DFT results

AlN (amorphous), reaction Al-N + H2 → Al-H + H-N of one molecule with one Al-N bond, for a single typical 1.9 Å bond, target Al 4-fold coordinated by N, leaving N 4-fold by Al at 112°, 116° and 121° to the bond / r2SCAN+rVV10 (remark: a learned potential made the glass; other bonds change too; the attacked bond doesn't fully break) / ΔE_ZPE for the reaction (starting from the free gas and the empty glass) 0.25 eV
(2×1) Si(100) with Cl on every dimer atom, one each, etch step (*Ge)2(*GeCl)SiCl + Cl(g) → (*Ge)2SiCl2 + *GeCl• (Cl• breaking the Si-Ge dimer bond, from the Si side; Ge in place of three of the site's Si neighbours), 1.18 nm² surface cell / r2SCAN+rVV10 (remark: other bonds change too; without the halogen atom's spin-orbit coupling) / zero-point vibrational energy correction to the reaction energy, separated reactants to product 0.03 eV
phosphosilicate glass with one P to eight Si (modelled as Si32P4O74), reaction P-O + NH3 → P-NH2 + H-O of one molecule with one P-O bond, at one 1.56 Å bond picked as typical, with the attacked P bonded to 4 O, and the leaving O to 1 P and 1 Si at an angle of 143° to the bond / r2SCAN+rVV10 (remark: the glass is a bond-switching model) / ΔE_ZPE for the reaction (starting from the free gas and the empty glass) 0.08 eV
Mo(110) with 5.4 Cl per nm² on its terrace, etch step *MoO2 + *Cl → MoO2Cl(g) (the Mo is an adatom, and takes Cl from the terrace), 1.12 nm² cell / r2SCAN+rVV10 (remark: the initial surface has a lower form; the open-shell product is less sure) / ZPE(separated products) − ZPE(reactants) -0.03 eV
Si(001)-(2×1):H surface, apart from the reacting sites, reaction Br* + H* → HBr(g) (recombinative desorption) at facing atoms of two dimer rows (Ge-Br and Ge-H), 2.36 nm² surface cell / r2SCAN+rVV10 (remark: a state with two lone dangling bonds may have a lower, spin-polarized form) / ΔE_ZPE of the reaction, with the products at infinite separation -0.07 eV
bare C54-TiSi2(001), etch step XeF2(g) → 2 F (each on 1 Ti) + Xe (on 1 Ti) (XeF2 breaking its Xe-F bond), 1.57 nm² surface cell / r2SCAN+rVV10 (remark: the surface is metastable, as it has a lower form) / zero-point vibrational energy correction to the reaction energy, separated reactants to product 0.01 eV
Rh(111) with 9.1 F per nm² on its terrace, etch step *RhF3 + *F → RhF4(g) (the Rh is an adatom, and takes F from the terrace), 0.99 nm² cell / r2SCAN+rVV10 (remark: its electronic state is in doubt; r2SCAN+rVV10's magnetism here may be an artefact; the open-shell product is less sure) / ZPE(separated products) − ZPE(reactants) 0.00 eV
hydroxylated α-cristobalite SiO2(101) with 4.9 single silanols per nm², reaction O-Hf(NEtMe)3* → O-HfH(NEtMe)2* + MeN=CHMe (β-hydride elimination; following O-H* + Hf(NEtMe)4 → O-Hf(NEtMe)3* + HNEtMe; the grafted Hf is bonded to one O and one OH of the surface), 1.63 nm² surface cell / r2SCAN+rVV10 / ΔE_ZPE of the reaction, with the products at infinite separation -0.20 eV
(110)-oriented rutile SnO2 whose fluorinated surface holds 4.7 terminal and 4.7 bridging F ligands per square nanometre, etch step *SnF + HCl(g) → *SnF-Cl + H (on 1 F) (HCl splitting its H-Cl bond), 1.29 nm² surface cell / r2SCAN+rVV10 (remark: other bonds change too; sensitive to the slab's thickness; the product isn't quite the equation's) / zero-point vibrational energy correction to the reaction energy, separated reactants to product 0.10 eV
clean AlAs (110) facet, reaction In(CH3)3(g) → In(CH3)2* + CH3* (dissociative adsorption; In(CH3)2 goes to the As atom and CH3 to the Al atom) at two bonded surface atoms (bare Al and bare As), 1.36 nm² surface cell / r2SCAN+rVV10 / zero-point vibrational energy (ZPVE) correction to the reaction energy of the product relative to the separated reactants 0.05 eV
Al2O3 (amorphous), reaction Al-O + H2O → Al-OH + H-O of one molecule with one Al-O bond, one bond chosen for a low-lying TS, d(Al–O) = 1.72 Å, ∠Al–O–Al = 127° and 148° from this bond, 4 O on the attacked Al, 3 Al on the leaving O / r2SCAN+rVV10 (remark: a learned potential made the glass; other bonds change too; the attacked bond doesn't fully break; includes a lasting rearrangement of the glass) / ΔE_ZPE for the reaction (starting from the free gas and the empty glass) 0.14 eV
clean GaAs(001)-β2(2×4), strained by +3.0% in its plane, reaction 2 As (top layer) → As2(g) + a dimer vacancy (desorption of a group V dimer) at the two atoms of one dimer (bare As and bare As), first-layer dimer, supercell area 2.71 nm² / r2SCAN+rVV10 (remark: for the first to leave a perfect terrace) / ΔE_ZPE of the reaction, with the products at infinite separation -0.04 eV
clean AlAs (110) facet, reaction Te (adatom) + As (top layer) → Te (top layer) + As (adatom) (an adatom's exchange into the top layer), 1.36 nm² surface cell / r2SCAN+rVV10 / ZPE correction to the reaction energy 0.00 eV
4H-polytype SiC(0001) otherwise covered by H, reaction C2H2(g) → C2H2* (addition to dangling bonds; one C atom bonds to each site) at two neighbouring top atoms (bare Si and bare Si), 0.98 nm² surface cell / r2SCAN+rVV10 (remark: its electronic state is in doubt) / zero-point vibrational energy (ZPVE) correction to the reaction energy of the product relative to the separated reactants 0.16 eV
H:In0.5Ga0.5P(001)-2×2, reaction H(g) + H* → H2(g) (abstraction by a radical) at a surface P atom, one hydrogen atom per dimer, 1.28 nm² surface cell / r2SCAN+rVV10 (remark: one random arrangement of the alloy) / ΔZPE of reaction (separated reactants → separated products) 0.04 eV
α-AlF3(01-12), 5c site, ligand transfer F* + GeCl4 → Cl* + GeFCl3, which hands Cl to a top Al atom (originally bonded to 5 F), 1.92 nm² surface cell / r2SCAN+rVV10 (remark: the ligand ends on another atom) / ΔZPE of reaction (separated reactants → separated products) -0.01 eV
Pt(111) + 8.4 F nm⁻² (terrace), etch step *PtF3 + *F → PtF4(g) (the Pt is an adatom, and takes F from the terrace), 1.07 nm² surface cell / r2SCAN+rVV10 (remark: its electronic state is in doubt; the open-shell product is less sure) / ZPE(separated products) − ZPE(reactants) -0.02 eV
unpassivated Ir(111) surface, reaction ZnEt2 → ZnEt* + Et* (dissociative adsorption), 1.02 nm² surface cell / r2SCAN+rVV10 / zero-point vibrational energy (ZPVE) correction to the reaction energy of the product relative to the separated reactants 0.01 eV
amorphous HfO2 with 6.7×10¹⁴ OH/cm², reaction O-H* + O-Hf(C5H5)(NMe2)2* → (O)2Hf(C5H5)(NMe2)* + HNMe2 (later ligand exchange; following O-H* + HfCp(NMe2)3 → O-Hf(C5H5)(NMe2)2* + HNMe2; the grafted Hf is bonded to one O and one OH of the surface), 1.19 nm² surface cell / r2SCAN+rVV10 (remark: one patch of a glass that a learned potential made) / ΔE_ZPE of the reaction, with the products at infinite separation 0.00 eV
hydrogenated amorphous silicon, with 10% H (modelled as H12Si108), reaction Si-H + H2 → Si-H + H2 of one molecule with one Si-H bond, at one 1.49 Å bond picked as typical, with the attacked Si bonded to 1 H and 3 Si, and the leaving H to 1 Si / r2SCAN+rVV10 (remark: a learned potential made the glass; some cells of the glass have a lower form; an exchange, so it measures only a rearrangement of the glass) / reaction zero-point correction ΔZPE (vs. free gas and empty glass, by-product outgassed) 0.00 eV
stepped H-terminated 4H-SiC(000-1) surface with bilayer-high steps, reaction Cl(g) + H* → HCl(g) (abstraction by a radical) at a surface Si atom at a step's edge, 2.62 nm² surface cell / r2SCAN+rVV10 (remark: a carrier lies partly on the slab's underside) / ΔZPE of reaction (separated reactants → separated products) -0.06 eV
(0001)-oriented β-Si3N4 covered by NH2 and NH species at respective areal densities of 6.0 and 6.0 per nm², etch step (*N)2(*NH)SiCl + H2O(g) → (*N)2SiCl(OH)···*NH2 (H2O adding across the Si-N back bond (to *NH)), 1.50 nm² surface cell / r2SCAN+rVV10 (remark: other bonds change too; the product isn't quite the equation's) / change in zero-point energy from the separated reactants to the product 0.11 eV
fluorinated wurtzite ZnO(10-10) with 11.9 F/nm², ligand transfer F* + SOCl2 → Cl* + SOFCl, which hands Cl to a top Zn atom (originally bonded to 4 F and 1 O), 1.34 nm² surface cell / r2SCAN+rVV10 (remark: the product has a lower form; the surface is metastable, as it has a lower form) / ΔZPE of reaction (separated reactants → separated products) 0.03 eV
SiO2 (amorphous, Si:OH = 6:1, model formula Si36O75H6), reaction Si-OH + H2O → Si-OH + H2O of one molecule with one Si-OH bond, for cleavage of one 1.62 Å bond chosen for its low final-state energy, with attack on Si bound to 4 O and the leaving-group O joining 1 H and 1 Si at 116° / r2SCAN+rVV10 (remark: the glass is a bond-switching model; an exchange, so it measures only a rearrangement of the glass) / reaction zero-point correction ΔZPE (vs. free gas and empty glass, by-product outgassed) 0.01 eV